Computed values

With r2SCAN-D4//ωB97X-D3(BJ), we obtain for the gas-phase ion-pair formation e⁻ + TiCl(NMe2)2 → TiCl(NMe2)⁺ + NMe2⁻ + e⁻ (remark: not checked against measurements) a thermochemical onset at 0 K of 9.70 eV.

With rev-vdW-DF2//r2SCAN+rVV10, we obtain for the reaction CH2* → CH* + H* (decomposition of an adsorbed fragment; the group's H moves to a surface Si atom that is two bonds from its site) bridging the two atoms of one dimer (Si and Si) on otherwise clean 2×1 surface of fully strained Si<sub>0.5</sub>Ge<sub>0.5</sub>(001) on Si, in-plane strain −2.0% (cell cross-section 2.36 nm² parallel to the surface) (remark: not checked against measurements; one random arrangement of the alloy) a reaction energy ΔE of 0.34 eV and a ΔE to the best-site product found of 0.16 eV.

With GGA-PBEsol, we obtain for randomly distributed substitutional Ti on Al sites in Al<sub>2</sub>Ti [Cmmm] (6.2 defects per 100 lattice sites, i.e. 9% of the Al sublattice) a minimum Ti–Ti nearest-neighbor distance of 2.68 Å, a d<sub>min</sub>(Ti–Al) of 2.69 Å and a minimum Al–Al nearest-neighbor distance of 2.69 Å.

With HSE06 on r2SCAN geometries, we obtain for an O atom (bonded to 1 In, 1 Ga and 1 Zn; 3.81 Å from the defect) at interstitial H (charge +1; as a hydroxyl; nearest metals Ga at 2.4 Å, In at 2.7 Å, Ga at 2.8 Å, Zn at 2.9 Å and Ga at 2.9 Å) in InGaZnO<sub>4</sub> (amorphous, low density, 5.53 g/cm³) (remark: such values missed their lab check; a learned potential made the glass) an electric quadrupole coupling constant C_Q of the O-17 nucleus of -4.72 MHz.

Calculations on the removal of one surface atom as H2O(g) on initially uncovered monoclinic-phase HfO<sub>2</sub> (-111) facet following adsorption of 5.3 HBr per square nanometre (simulation cell with a 1.31 nm² cross-section parallel to the surface) with r2SCAN+rVV10 (remark: not checked against measurements; a rebuilt layer, which a real surface needn't reach; an upper bound) yield an E<sub>rem</sub>, lowest value among the sites found, any ligands sourced from the surface of 1.46 eV.

With r2SCAN ΔSCF on r2SCAN+rVV10 geometries, we obtain for a Cl atom (in Cl3Ta; bonded to Ta; accepting an H bond from O; Cl-Ta 2.33 Å; one of 2 alike) of the adsorbed product of the step O-H* + O-TaCl4* → (O)2TaCl3* + HCl (earlier: TaCl5 binds at O-H and loses Cl as HCl) on amorphous SiO<sub>2</sub> surface with OH at an areal density of 4.1 nm⁻² (adsorption density 0.69 nm⁻²) (remark: not checked against measurements; one small patch, and a learned potential made the glass; the surface is metastable, as it has a lower form; the product may have lower forms) a Cl 2p3/2 core-level shift vs. the mean of the non-equivalent Ta-bonded Cl sites in gaseous TaCl<sub>5</sub> of -0.46 eV, an initial-state part of the Cl 2p3/2 shift (relative to Cl bonded to Ta in gaseous TaCl5, the mean over its unlike such atoms) of -0.02 eV and a final-state (screening) part of the Cl 2p3/2 shift (relative to Cl bonded to Ta in gaseous TaCl5, the mean over its unlike such atoms) of -0.44 eV.

With GGA-PBEsol, we obtain for Co on Fe's site in bcc Fe [Im-3m] (remark: the same calculation in RPBE missed its lab check) a one third of the trace of the isotropic elastic dipole tensor, Tr(P)/3 (positive if the defect expands the lattice) of 1.2 eV.

With r2SCAN+rVV10//PBE0-D3(BJ), we obtain for the gas-phase reaction CH3N(CH3)CHO → HN(CH3)2 + CO (remark: not checked against measurements) a reaction enthalpy at 298 K of 108.7 kJ mol⁻¹.

With r²SCAN, we obtain for a H–Al defect pair (H<sub>i</sub>–Al<sub>Zr</sub>) in monoclinic zirconia [P2<sub>1</sub>/c] (charge -2, C1 symmetry, local vibrational mode: the 3rd highest of 3) an ω<sub>harm</sub> of 957 1/cm, a harmonic wavenumber for a supercell of 72 lattice sites with single-k-point sampling of 961 1/cm and a harmonic vibrational frequency with ¹⁸O substituted for ¹⁶O at an O site 2.33 Å from the defect H atom of 952 1/cm.

Calculations on the Mo((CH<sub>3</sub>)<sub>3</sub>CN)2Cl<sub>2</sub>/purge/CH<sub>3</sub>CH<sub>2</sub>OH/purge sequence for thermal ALD of Mo on Mo(110) (doses: 10 Pa for 2 s then 100 Pa for 10 s, with 5 s purges) with a mean-field microkinetic model on optB88-vdW//rev-vdW-DF2 (worse than guessing on published processes) (remark: this model missed its lab check; the model has no sink for the precursor's carbon, so any that stays limits growth; no growth of Mo, with solid C favoured; that may be false, as this functional puts deposition too far uphill) yield a net growth per cycle of molybdenum at a deposition temperature of 100 °C of 0.00 atoms/nm², a net growth per cycle of molybdenum at a deposition temperature of 200 °C of 0.00 atoms/nm², a net growth per cycle of molybdenum at a deposition temperature of 300 °C of 0.00 atoms/nm² and a net growth per cycle of molybdenum at a deposition temperature of 400 °C of 0.00 atoms/nm².

Calculations on LuIrSn [P-62m] (r2SCAN structure) with LAK yield a ballistic conductance per unit area across the (0001) plane of 0.613 ×10¹⁵ S/m², a ballistic conductance per unit area across the (10-10) plane of 0.324 ×10¹⁵ S/m², a ballistic conductance per unit area across the (11-20) plane of 0.322 ×10¹⁵ S/m² and a ballistic conductance per unit area across the (10-11) plane of 0.560 ×10¹⁵ S/m².

Calculations on the gas-phase reaction of CuCl with NH<sub>3</sub> giving the oxidative-addition product CuH(NH<sub>2</sub>)Cl with transition-state theory with Eckart tunneling on CCSD(T)//ωB97X-D3(BJ) (remark: the same calculation in ωB97M-V missed its lab check on rates; needs a change of spin, so may be far slower; may be far slower at low pressure; the pair may be trapped as a complex; a path in another spin may be far faster; its basis overbinds saddles with such heavy atoms, so the barrier is probably too low) yield a log10(k<sub>∞</sub>/cm³ molecule⁻¹ s⁻¹) at 100 °C on the triplet surface of -49.2, a log10(k<sub>∞</sub>/cm³ molecule⁻¹ s⁻¹) at 200 °C on the triplet surface of -41.4, a log10(k<sub>∞</sub>/cm³ molecule⁻¹ s⁻¹) at 300 °C on the triplet surface of -36.2 and a log10(k<sub>∞</sub>/cm³ molecule⁻¹ s⁻¹) at 400 °C on the triplet surface of -32.5.

With r2SCAN+rVV10, we obtain for an antiparallel bilayer of GaS with its upper layer shifted 1/6 of the cell's long diagonal from AbbA AccA stacking (sites lettered from the bottom, anions in capitals, AbbA BaaB is at 1/3) (remark: not checked against measurements) an energy relative to AbbA BaaB stacking of 39.49 meV per unit cell and an interlayer distance between facing atomic planes of 3.542 Å.

Calculations on the gas-phase electron-impact dissociative ionization VCl<sub>4</sub> + e⁻ → Cl⁺ + VCl<sub>3</sub> + 2e⁻ with ωB97M-V//ωB97X-D3(BJ) (remark: not checked against measurements) yield a thermochemical onset at 0 K of 15.82 eV.

With PBEsol on r2SCAN+rVV10 geometries, we obtain for a substrate-free film of 10 cation planes cut parallel to (110) from a halite-type MgO crystal (Fm-3m) (cell: 2×2, cell area: 50 Å², HF uptake: 2 per face per cell) (remark: not checked against measurements) a surface energy (mean of both faces, relative to the crystal and free HF at 0 K) of 0.42 J m⁻², an energy relative to the bulk rock salt (Fm-3m) phase and free HF at 0 K of 65.3 meV per cation and a mean HF uptake energy per molecule, relative to the adsorbate-free film (negative if downhill) of -3.006 eV.

Calculations on gaseous Mo(NtBu)Cl2 (name: (tert-butylimido)dichloromolybdenum) with binary-encounter-Bethe (BEB) theory on Hartree-Fock orbitals with an ωB97M-V threshold (remark: not checked against measurements; Hartree-Fock's electronic state may differ from DFT's) yield a total electron impact ionisation cross-section at 70 eV of 21.9 Å², a total electron impact ionisation cross-section at 100 eV of 21.4 Å², a total electron impact ionisation cross-section at 200 eV of 17.1 Å², a total electron impact ionisation cross-section at 500 eV of 10.0 Å² and a total electron impact ionisation cross-section at 1000 eV of 6.09 Å².